## C1 Pb1 Sc3 (Pm-3m, no. 221), geometry optimized at the r²SCAN level
LAK results
mean Fermi velocity vF: 3.57 ×10⁵ m/s